Calculated properties

PBEsol gives ordered Hf2In0.25Ga0.25Al0.5N (space group #44) a heat of formation of -1.2 eV per atom.
HSE06 gives Ba2Mg2AsPO (space group #63) a heat of formation of -1.5 eV per atom.
PBEsol predicts that PdCu2Sn4 intermetallic (space group #166) has a heat of formation of -0.2 eV per atom.
r2SCAN+D3(BJ) gives Cs2PdTe2 (space group Pbam) a heat of formation of -1.0 eV per atom.
HSE06 predicts that KFe2Se3 (potassium iron selenide) (space group #63) (remark: doubtful: it includes the strain energy of another functional's geometry) has a heat of formation of -0.4 eV per atom.
SevenNet-l3i5+D3(BJ) (machine-learned potential) gives TiSi3O8 (space group #156) a heat of formation of -2.8 eV per atom.
PET-OMAD-S (machine-learned potential) predicts that Ti3Ru4Al intermetallic (space group #139) has a heat of formation of -0.8 eV per atom.
vdW-DF3-opt1 gives Ca2Pd4AgSb3 (calcium palladium silver antimonide) (space group #115) a heat of formation of -0.6 eV per atom.
LDA predicts that Ag2WSe4 (silver tungsten selenide) (space group #121) (remark: doubtful: it includes the strain energy of another functional's geometry) has a heat of formation of -0.1 eV per atom.
HSE06 gives Lu3TeSe2H3 (space group #155) a heat of formation of -1.4 eV per atom.
PBEsol predicts that MgZn2SSe2 (space group #156) has a heat of formation of -0.9 eV per atom.
BEEF-vdW predicts that SrRu2SiP (space group #107) (remark: doubtful: it includes the strain energy of another functional's geometry) has a heat of formation of -0.8 eV per atom.
HSE06 predicts that Ni2AgIn intermetallic (space group #164) (remark: doubtful: it includes the strain energy of another functional's geometry) has a heat of formation of 0.1 eV per atom.
r2SCAN predicts that ordered BaMg2Te2.5S0.5 (space group #5) has a heat of formation of -1.4 eV per atom.
LDA predicts that Mg2SbAsSe6 (space group R3) has a heat of formation of -0.5 eV per atom.
r2SCAN predicts that CoRh3As4P4 (space group #1) has a heat of formation of -0.6 eV per atom.
LDA gives YScPd2Ga2 intermetallic (space group #164) (remark: doubtful: it includes the strain energy of another functional's geometry) a heat of formation of -0.9 eV per atom.
BLYP predicts that ordered Cs0.5Rb0.5NaSe0.75S0.25 (space group #107) (remark: doubtful: it includes the strain energy of another functional's geometry) has a heat of formation of -1.3 eV per atom.
HSE06 predicts that Hg3Zn3Se2S2Te2 (space group Cm) has a heat of formation of -0.5 eV per atom.
PET-OMat-S (machine-learned potential) predicts that dinickel boride (space group #225) has a heat of formation of -0.2 eV per atom. In experiments on Ni2B (tetragonal, I4/mcm), the formation enthalpy is -63.8 kJ/mol, or -0.22 eV/atom (298 K).
LDA gives Ca6PdBi2 (space group P-62m) (remark: doubtful: it includes the strain energy of another functional's geometry) a heat of formation of -0.7 eV per atom.
r2SCAN gives Ru12Al2Ga intermetallic (space group #87) a heat of formation of -0.1 eV per atom.
PBEsol gives ordered Al3.5In0.5BN2As3 (space group #6) a heat of formation of -0.4 eV per atom.
mBEEF predicts that Ag8In intermetallic (space group #139) (remark: doubtful: it includes the strain energy of another functional's geometry) has a heat of formation of 0.0 eV per atom.